First-principles data

When Zn4Pd13Gd6 in Im-3m, No. 229 is calculated with PBE+U, the maximum local spin moment is 6.920 Bohr magnetons.